DFT results

formula	space group	system	method	remark	result
model native oxide of W: a-WO₃, 4.1 OH nm⁻²	-	bis(dimethylamino)dimethylsilane adsorbed, 1.46 nm² of surface per supercell	transition-state theory on rev-vdW-DF2//r2SCAN+rVV10	not checked against measurements; one patch of a glass that a learned potential made	Arrhenius parameter E_a of molecular desorption at 250 °C 0.91 eV; log10 of the rate coefficient for molecular desorption in s⁻¹ at 150 °C 10.4; log10 of the rate coefficient for molecular desorption in s⁻¹ at 250 °C 12.5
fluorinated silica glass (SiOF) at 7 at.% F (simulated as Si₃₆F₈O₆₈)	-	reaction Si-F + H2O → Si-OH + HF of one molecule with one Si-F bond, mean value for 3 representative bonds	PBE0-D3(BJ) on r2SCAN+rVV10 geometries	barely checked against measurements; the glass is a bond-switching model; probably about 0.2 eV too low, to judge by coupled cluster on molecules	transition-state energy relative to the gas-phase molecule and pristine glass 1.02 eV; activation energy relative to the molecule's lowest-energy state next to the bond 1.27 eV
Cl-terminated Si(001)-(2×1)	-	reaction GeH4(g) + Cl* → GeH3* + HCl(g) (exchange with a surface group; the two bonds swap partners) at a surface Ge atom next to Si, slab model with a 2.36 nm² lateral cell	transition-state theory on HSE06-D3(BJ)//r2SCAN+rVV10	not checked against measurements	log10 of the reaction rate per free site in s⁻¹ from the gas at 1 Torr and 400 °C -7.0; log10 of the reaction rate per free site in s⁻¹ from the gas at 1 Torr and 600 °C -4.6; log10 of the reaction rate per free site in s⁻¹ from the gas at 1 Torr and 800 °C -3.1; log10 of the reaction rate per free site in s⁻¹ from the gas at 1 Torr and 1000 °C -2.0
an isolated pair of neutral Cs and Tl atoms	-	lowest electronic state found, relative to the separate atoms	scalar-relativistic ωB97M-V	not checked against measurements; lacks spin-orbit coupling, which matters here	potential energy of interaction with the atoms 2 Å apart 9.668 eV; potential energy of interaction with the atoms 2.2 Å apart 4.850 eV; potential energy of interaction with the atoms 2.4 Å apart 2.264 eV; potential energy of interaction with the atoms 2.6 Å apart 0.874 eV; potential energy of interaction with the atoms 2.8 Å apart 0.154 eV; potential energy of interaction with the atoms 3 Å apart -0.181 eV
amorphous In-Ga-Zn oxide (In:Ga:Zn = 5:1:3)	-	O atom (of a hydroxyl; neighbours In at 2.21 Å (which has 6 O), In at 2.25 Å (5 O), In at 2.37 Å (6 O); H at 1.000 Å; 1.0 Å from the defect) at interstitial H (charge +1; as a hydroxyl; nearest metals Zn at 2.3 Å, In at 2.6 Å, In at 2.7 Å, In at 2.8 Å and In at 2.9 Å)	r2SCAN with a full core hole	such values missed their lab check; a learned potential made the glass	chemical shift of the O K absorption edge onset vs. the same atom with the defect absent 1.39 eV; O K-edge XAS spectral centroid relative to that of the same atom in the absence of the defect 1.16 eV
cuprite Cu₂O	-	Bi_Cu center	HSE06	-	closest bismuth–oxygen distance, charge state +2 2.26 Å; off-center distance of the Bi dopant, charge state +2 0.03 Å; closest bismuth–oxygen distance, charge state +1 2.27 Å; off-center distance of the Bi dopant, charge state +1 0.01 Å; closest bismuth–oxygen distance, charge state 0 2.32 Å; off-center distance of the Bi dopant, charge state 0 0.00 Å
amorphous 1:4:1 indium-gallium-zinc oxide	-	O atom (neighbours Ga at 1.83 Å (which has 3 O), Ga at 1.86 Å (4 O), Zn at 1.98 Å (4 O); 3.03 Å from the defect) at an O vacancy holding two H (charge +1; as H2; the missing O was bonded to 3 Ga; nearest metals Ga at 1.9 Å, Ga at 2.4 Å, Ga at 2.8 Å, Ga at 3.0 Å and Ga at 3.2 Å)	r²SCAN	not checked against measurements; a learned potential made the glass; this form is never the stable one in HSE06	¹⁷O isotropic hyperfine coupling constant -59.5 MHz; principal ¹⁷O hyperfine coupling constant of smallest magnitude -48.1 MHz; intermediate-magnitude principal value of the ¹⁷O hyperfine tensor -49.1 MHz; ¹⁷O hyperfine coupling A_zz (largest-magnitude principal value) -81.4 MHz
perovskite SrTiO3 with 3 La for Sr and 3 Al for Ti in 8 formula units	-	one quasi-random cell, stress-free, space group P1, pseudocubic axes a ≤ b ≤ c	PBEsol	not checked against measurements	unit-cell edge length a 3.833 Å; b-axis length 3.834 Å; c-axis lattice constant 3.874 Å; V_f.u. 56.93 Å³; mean interoctahedral B–X–B bond angle 169.7 °
Mo(CO)₆ on am-InGaZnO₄ with a surface OH concentration of 6.9×10¹⁴ cm⁻²	-	associative (non-dissociative) adsorption at 0.86 nm⁻²	r2SCAN+rVV10	one small patch, and a learned potential made the glass; the surface is metastable, as it has a lower form	net QTAIM charge of the adsorbate -0.03 e; adsorption-induced change in vacuum level, ΔE_vac 0.19 eV
polar orthorhombic Hf₀.₅Zr₀.₅O₂ (space group 29) with cation-site Ca at 3.12% and compensating O vacancies on 1.56% of the O sublattice	-	stress-free boundary conditions, one quasirandom Zr₁₆Hf₁₅CaO₆₃ simulation cell, whole-cell polarization switching that swaps polar and spacer layers	PBEsol	not checked against measurements	end-point energy difference of the switching path (final minus initial) at fixed dopant arrangement 17.4 meV per formula unit; ferroelectric polarization P_s along c, half of the total reversal 2P_s 49.9 μC/cm2
CHCCHCHCHC adsorbed on Pt(111)	-	-	rev-vdW-DF2	this method missed its lab check	formation energy ΔE_f with respect to gaseous CH₄ and H₂ 6.03 eV
an O vacancy in amorphous In-Ga-Zn oxide (In:Ga:Zn = 2:3:1)	-	174-atom sample no. 4, Fermi level at the conduction band minimum, against ½O2	DD-PBE0	a learned potential made the glass; not checked against measurements; corrected for the glass's own relaxation	E_f + E_m (lowest formation energy, long-range migration barrier), q = +2 4.49 eV
gaseous CoCl2	-	name: cobalt dichloride	B2GP-PLYP-D3(BJ)//ωB97X-D3(BJ)	not checked against measurements; spin-contaminated	EA (adiabatic) 2.69 eV; VDE of the anion 2.89 eV
hydroxylated hexagonal La2O3(0001), with 10.0 OH per nm²	-	surface O atom (bonded to 4 La; 2.4 Å below the surface's top heavy atom; one of 5 alike)	PBEsol ΔSCF on r2SCAN+rVV10 geometries	its lab check passed, but had no case like this; one of several forms of this termination; the surface is metastable, as it has a lower form; a little less sure, as it converged slowly	O 1s XPS binding energy on the vacuum scale with single-line experimental calibration 532.42 eV
180° domain wall on (100) in ferroelectric orthorhombic Pca2_1 HfO₂ with Sc substituted for Hf at the wall	-	with the tetragonal pattern reversed and the polar layers in register, charge -1, defect at (0, 0, 0) of the non-polar parent's cell, one defect per 51 Å² of wall	r2SCAN on r2SCAN+rVV10 geometries	not checked against measurements; uncorrected for its images' field, which can attract the wall	defect binding energy at the domain wall, where positive values favour binding 0.084 eV; magnitude of the energy change of the defect from one domain to the other 0.000 eV
bare Ru(0001)	-	recoil ejection of Ru from the surface, kick along the outward normal to the Ru atom, which has 9 Ru-Ru bonds to the surface and is outermost, 0.76 nm² cell at 0 K, one trajectory after a recoil of 8.643 eV	r2SCAN molecular dynamics	-	peak magnitude of the restoring force acting on the Ru recoil 2.91 eV/Å; Ru rise at F_max 1.64 Å; emission angle with respect to the normal at the moment the ruthenium escapes the surface 2 °; kinetic energy of Ru parallel to the surface at the moment of escape 0.00 eV; kinetic energy E_k of the slab as the ruthenium atom comes free of the surface 0.15 eV; Δr_max of the slab atoms as the ejected Ru comes clear 0.13 Å
Ni	Fm3̄m	one nitrogen atom captured by a single vacancy, FM order, CN(N–Ni) = 5, incl. E_f(vacancy), N₂(g) reference	RPBE	not checked against measurements	heat of solution without zero-point correction 2.08 eV; zero-point-corrected energy of solution ΔE_sol 2.11 eV
gaseous P(O)H⁺	-	doublet, cation of: hydridooxophosphorus	ωB97X-D3(BJ)	-	P–O distance 1.455 Å; P–H distance 1.470 Å; bond angle ∠(H–P–O) 107 °
Ni cluster with 6 atoms on θ-TaN(0001), the next N sites being fully occupied by NH	-	non-reacted adsorption configuration	PBEsol	the same calculation in r2SCAN+rVV10 missed its lab check; a lower flat form between the capping groups may have been missed; a larger cell may hold a lower, longer shape; rests on an intact structure that is metastable against reacting with the surface; the program warned about an electronic state; an idealized termination	energy of the heaped or upright form less the flat-lying form -3.37 eV
alpha-quartz SiO₂	-	Fᵢ–N_O center, charge -1, spin 1/2, about C1 symmetry, nucleus: O with 2 Si at 1.61 Å, 3.35 Å from the atom with the most spin	r2SCAN on HSE06 geometries	in a test radical the isotropic part was over 25% off the all-electron value	a_iso(¹⁷O) -2.90 MHz; oxygen-17 anisotropic hyperfine constant b, defined by A∥ = a + 2b -0.85 MHz
B–N bond scission of BN* to B* + N* over Rh(111)	-	-	optB88-vdW//rev-vdW-DF2	the same calculation in rev-vdW-DF2 missed its lab check	transition-state energy relative to the adsorbed reactant 1.19 eV
substitutional molybdenum on an tantalum site in a-Cu₅₀Ta₅₀	-	mean value over the sites sampled	r²SCAN	a learned potential made the glass	Bader charge of Mo -0.20 e; QTAIM atomic volume of Mo 17.1 Å³; Mo magnetic moment 0.0 Bohr magnetons; distance from Mo to its nearest neighbor 2.51 Å
amorphous 2:1:1 indium-gallium-zinc oxide	-	O atom (bonded to 2 In, 1 Ga and 1 Zn; 3.71 Å from the defect) at interstitial H (charge +1; as a hydroxyl; nearest metals Ga at 2.5 Å, In at 2.7 Å, In at 3.0 Å, In at 3.3 Å and Zn at 3.5 Å)	r²SCAN	not checked against measurements; a learned potential made the glass; without the cell's charged background, about 0.2 eV higher per unit of positive charge; with the core hole its sign may differ	O 1s binding energy shift without final-state effects, relative to the O average in the defect-free film 0.31 eV; O 1s binding energy shift in the initial-state approximation, relative to the same atom without the defect 0.11 eV
ionizing collision of an electron with a free ZnCl₂(OH₂) molecule producing ZnCl(OH₂) + Cl⁺ + 2e	-	-	CCSD(T)//ωB97X-D3(BJ)	not checked against measurements	thermochemical reaction threshold ΔE(0 K) 17.54 eV